Calculated properties

| Crystal | Case | Method | Remark | Result |
|---|---|---|---|---|
| gas-phase oxidative addition RhCp(CO) + CH4 → RhH(CH3)Cp(CO) | - | r2SCAN-D4//ωB97X-D3(BJ) | the same calculation in ωB97M-V missed its lab check on activation energies | transition-state enthalpy at 298 K (relative to the separated reactants, singlet path, step 2 of 2) -44.9 kJ/mol |
| the gas-phase ligand exchange WO2Cl2 + AlH3 → WH(O)2Cl + AlH2Cl | - | PBE0-D3(BJ)//ωB97X-D3(BJ) | not checked against measurements | transition-state enthalpy at 298 K (relative to the separated reactants, singlet path, step 2 of 2) -86.5 kJ/mol |
| the gas-phase abstraction PtF6 + CH3 → PtF5 + CH3F | - | PBE0-D3(BJ)//ωB97X-D3(BJ) | the same calculation in ωB97M-V missed its lab check on activation energies; spin-contaminated; part of the path wasn't followed, so the barrier may be higher; strong spin-orbit coupling is left out | transition-state enthalpy at 298 K (relative to the separated reactants, doublet path) -34.0 kJ/mol |
| the gas-phase ligand exchange WF6 + Al(CH3)2Cl → WClF5 + Al(CH3)2F | - | ωB97M-V//ωB97X-D3(BJ) | not checked against measurements | transition-state enthalpy at 298 K (relative to the separated reactants, singlet path, step 1 of 2) -0.1 kJ/mol |
| gas-phase SiH$_{4}$ activation by Ru(CH$_{2}$CHCHCH$_{2}$)(CO)$_{2}$ through oxidative addition to yield RuH(CH$_{2}$CHCHCH$_{2}$)(SiH$_{3}$)(CO)$_{2}$ | - | ωB97M-V//ωB97X-D3(BJ) | this method missed its lab check on activation energies; a far lower saddle may exist | transition-state enthalpy at 298 K (relative to the separated reactants, singlet path, step 2 of 2) -79.3 kJ/mol |
| gas-phase ligand exchange Rh(C2H4)2Cp + Al(CH3)3 → Rh(C2H4)2(CH3) + Al(CH3)2Cp | - | ωB97M-V//ωB97X-D3(BJ) | not checked against measurements | transition-state enthalpy at 298 K (relative to the separated reactants, singlet path, step 2 of 2) 76.0 kJ/mol |
| gas-phase reaction HN(CH3)2 + SiCl(OSiH3)3 → HCl + Si(OSiH3)3(N(CH3)2) | second reactant: a molecular model of a chloride; surface modeled: silica | PBE0-D3(BJ)//ωB97X-D3(BJ) | not checked against measurements | transition-state enthalpy at 298 K (relative to the separated reactants, singlet path, step 2 of 2) -20.6 kJ/mol |
| exchange reaction MoO$_{2}$Br$_{2}$(g) + BCl$_{3}$(g) → MoO$_{2}$BrCl(g) + BBrCl$_{2}$(g) | - | r2SCAN-D4//ωB97X-D3(BJ) | not checked against measurements | transition-state enthalpy at 298 K (relative to the separated reactants, singlet path, step 1 of 2) 40.9 kJ/mol |
| gas-phase silylation Ir(acac)(cod) + SiH4 → Ir(SiH3)(cod) + Hacac | Hacac: acetylacetone (enol), acac: acetylacetonate, cod: 1,5-cyclooctadiene | ωB97M-V//ωB97X-D3(BJ) | not checked against measurements | transition-state enthalpy at 298 K (relative to the separated reactants, singlet path, step 2 of 2) 77.7 kJ/mol |
| gas-phase reaction HN(CH3)2 + Si(OH)3(Si(OH)3) → SiH(OH)3 + Si(OH)3(N(CH3)2) | second reactant: a molecular model of an oxygen vacancy, which is an Si-Si bond; surface modeled: silica | PBE0-D3(BJ)//ωB97X-D3(BJ) | not checked against measurements | transition-state enthalpy at 298 K (relative to the separated reactants, singlet path, step 1 of 2) 51.4 kJ/mol |
| gas-phase reaction RuCp2 + SiH(OSiH3)3 → RuHCp + Si(OSiH3)3(cyclo[CHCHCHCHCH]) | second reactant: a molecular model of a hydride; surface modeled: silica | PW6B95-D3(BJ)//ωB97X-D3(BJ) | not checked against measurements | transition-state enthalpy at 298 K (relative to the separated reactants, singlet path, step 1 of 2) 126.0 kJ/mol |
| gas-phase reaction MoO2Br2 + Si(OSiH3)3 → MoO2Br + SiBr(OSiH3)3 | second reactant: a molecular model of an E′ centre, which is a threefold Si with an unpaired electron; surface modeled: silica | PW6B95-D3(BJ)//ωB97X-D3(BJ) | not checked against measurements; part of the path wasn't followed, so the barrier may be higher | transition-state enthalpy at 298 K (relative to the separated reactants, doublet path) -31.7 kJ/mol |
| formation of W(HCOO)(OH)Cl$_{2}$ from WO$_{2}$Cl$_{2}$ and HCHO via gas-phase addition | - | ωB97M-V//ωB97X-D3(BJ) | not checked against measurements; strong spin-orbit coupling is left out | transition-state enthalpy at 298 K (relative to the separated reactants, singlet path, step 1 of 2) 39.2 kJ/mol |
| the gas-phase ligand exchange WF6 + AlCl3 → WClF5 + AlCl2F | - | r2SCAN-D4//ωB97X-D3(BJ) | not checked against measurements; a lower saddle may exist | transition-state enthalpy at 298 K (relative to the separated reactants, singlet path, step 2 of 2) 29.5 kJ/mol |
| exchange reaction IrF$_{6}$(g) + Zn(C$_{2}$H$_{5}$)$_{2}$(g) → Ir(C$_{2}$H$_{5}$)F$_{5}$(g) + Zn(C$_{2}$H$_{5}$)F(g) | - | ωB97M-V//ωB97X-D3(BJ) | not checked against measurements; one step's saddle wasn't found in DFT; strong spin-orbit coupling is left out | transition-state enthalpy at 298 K (relative to the separated reactants, quartet path, step 2 of 2) -138.2 kJ/mol |
| gas-phase SiH$_{4}$ activation by CoCl$_{2}$ through oxidative addition to yield CoH(SiH$_{3}$)Cl$_{2}$ | - | ωB97M-V//ωB97X-D3(BJ) | this method missed its lab check on activation energies; a lower saddle may exist; part of the path wasn't followed, so the barrier may be higher | transition-state enthalpy at 298 K (relative to the separated reactants, sextet path) 418.5 kJ/mol |
| exchange reaction Ir(CH$_{2}$CHCH$_{2}$)(CO)$_{3}$(g) + Si$_{2}$H$_{6}$(g) → IrH(CO)$_{3}$(g) + CH$_{2}$CHCH$_{2}$SiH$_{2}$SiH$_{3}$(g) | - | r2SCAN-D4//ωB97X-D3(BJ) | not checked against measurements; part of the path wasn't followed, so the barrier may be higher; one step's saddle wasn't found in DFT | transition-state enthalpy at 298 K (relative to the separated reactants, singlet path, step 2 of 2) 92.7 kJ/mol |
| exchange reaction MoO$_{2}$Cl$_{2}$(g) + AlH$_{3}$(g) → MoH(O)$_{2}$Cl(g) + AlH$_{2}$Cl(g) | - | PW6B95-D3(BJ)//ωB97X-D3(BJ) | not checked against measurements | transition-state enthalpy at 298 K (relative to the separated reactants, singlet path, step 2 of 2) -62.3 kJ/mol |
| gas-phase reaction HfCpCl3 + SiH3OSiOSiH3 → Hf(SiCl(OSiH3)2)CpCl2 | second reactant: a molecular model of a twofold Si, which is a silylene; surface modeled: silica | r2SCAN-D4//ωB97X-D3(BJ) | not checked against measurements; another of the model's groups binds in the highest saddle, which may lie too low | transition-state enthalpy at 298 K (relative to the separated reactants, singlet path, step 1 of 2) -31.5 kJ/mol |
| gas-phase reaction Hf(MeCp)2(CH3)2 + HOSiH2OSiH2OH → Hf(OSiH2OSiH2OH)(MeCp)(CH3)2 + MeCpH | path: direct proton transfer from the second OH; second reactant: a molecular model of a pair of neighbouring silanols; surface modeled: silica; MeCpH: 1-methylcyclopentadiene | ωB97M-V//ωB97X-D3(BJ) | not checked against measurements; part of the path wasn't followed, so the barrier may be higher | transition-state enthalpy at 298 K (relative to the separated reactants, singlet path, step 1 of 2) 71.4 kJ/mol |
| gas-phase conversion of WCl$_{5}$ to W(NH$_{2}$NH)Cl$_{4}$ via protonolysis by N$_{2}$H$_{4}$ with release of HCl | - | PW6B95-D3(BJ)//ωB97X-D3(BJ) | the same calculation in ωB97M-V missed its lab check on activation energies; a lower saddle may exist; a far lower saddle may exist; strong spin-orbit coupling is left out | transition-state enthalpy at 298 K (relative to the separated reactants, doublet path, step 2 of 2) -44.9 kJ/mol |
| gas-phase H$_{2}$ activation by Ir(CH$_{2}$CHCH$_{2}$)(CO)$_{2}$ through oxidative addition to yield IrH$_{2}$(CH$_{2}$CHCH$_{2}$)(CO)$_{2}$ | - | CCSD(T)//ωB97X-D3(BJ) | the same calculation in ωB97M-V missed its lab check on activation energies; DFT didn't confirm the whole path; its basis overbinds saddles with such heavy atoms, so the barrier is probably too low | transition-state enthalpy at 298 K (relative to the separated reactants, singlet path, step 1 of 2) 20.3 kJ/mol |
| the gas-phase ligand exchange MoF6 + Al(N(CH3)2)3 → Mo(N(CH3)2)F5 + Al(N(CH3)2)2F | - | PBE0-D3(BJ)//ωB97X-D3(BJ) | not checked against measurements | transition-state enthalpy at 298 K (relative to the separated reactants, singlet path, step 1 of 2) -25.0 kJ/mol |
| HfI$_{4}$ + CH$_{3}$ → HfI$_{3}$ + CH$_{3}$I (abstraction, gas phase) | - | r2SCAN-D4//ωB97X-D3(BJ) | the same calculation in ωB97M-V missed its lab check on activation energies; the saddle lies below the separated products; part of the path wasn't followed, so the barrier may be higher; strong spin-orbit coupling is left out | transition-state enthalpy at 298 K (relative to the separated reactants, doublet path) 50.3 kJ/mol |
| gas-phase ligand exchange Pt(MeCp)(CH3)3 + Al(CH3)2Cl → Pt(MeCp)(CH3)2Cl + Al(CH3)3 | - | r2SCAN-D4//ωB97X-D3(BJ) | not checked against measurements | transition-state enthalpy at 298 K (relative to the separated reactants, singlet path, step 2 of 2) 62.4 kJ/mol |
| gas-phase reaction HfI4 + HOSiH2OSiH2OH → Hf(OSiH2OSiH2OH)I3 + HI | path: proton relay through the neighboring OH; second reactant: a molecular model of a pair of neighbouring silanols; surface modeled: silica | PBE0-D3(BJ)//ωB97X-D3(BJ) | not checked against measurements; the direct proton transfer may be lower | transition-state enthalpy at 298 K (relative to the separated reactants, singlet path, step 1 of 2) -30.2 kJ/mol |
| gas-phase silylation Rh(C2H4)2Cp + SiH4 → Rh(C2H4)2(SiH3) + CpH | - | ωB97M-V//ωB97X-D3(BJ) | not checked against measurements; a lower saddle may exist | transition-state enthalpy at 298 K (relative to the separated reactants, singlet path, step 2 of 2) 122.2 kJ/mol |
| exchange reaction WOF$_{4}$(g) + BH$_{3}$(g) → WH(O)F$_{3}$(g) + BH$_{2}$F(g) | - | PBE0-D3(BJ)//ωB97X-D3(BJ) | not checked against measurements | transition-state enthalpy at 298 K (relative to the separated reactants, singlet path, step 2 of 2) -30.7 kJ/mol |
| O-transfer channel of the gas-phase PtCl2(CO) + N2O reaction leading to PtOCl2(CO) + N2 | - | CCSD(T)//ωB97X-D3(BJ) | the same calculation in ωB97M-V missed its lab check on activation energies; a large T1 diagnostic; strong spin-orbit coupling is left out; its basis overbinds saddles with such heavy atoms, so the barrier is probably too low | transition-state enthalpy at 298 K (relative to the separated reactants, triplet path, step 1 of 2) 213.2 kJ/mol |
| the gas-phase addition MoOF4 + BH3 → MoH(BH2O)F4 | - | PBE0-D3(BJ)//ωB97X-D3(BJ) | not checked against measurements | transition-state enthalpy at 298 K (relative to the separated reactants, singlet path, step 2 of 2) 18.7 kJ/mol |
| the gas-phase ligand exchange NbCl5 + AlH(CH3)2 → NbHCl4 + Al(CH3)2Cl | - | ωB97M-V//ωB97X-D3(BJ) | not checked against measurements | transition-state enthalpy at 298 K (relative to the separated reactants, singlet path, step 2 of 2) -119.2 kJ/mol |
| exchange reaction RhCl(CO)$_{2}$(g) + AlH(CH$_{3}$)$_{2}$(g) → RhH(CO)$_{2}$(g) + Al(CH$_{3}$)$_{2}$Cl(g) | - | ωB97M-V//ωB97X-D3(BJ) | not checked against measurements | transition-state enthalpy at 298 K (relative to the separated reactants, singlet path, step 2 of 2) -198.0 kJ/mol |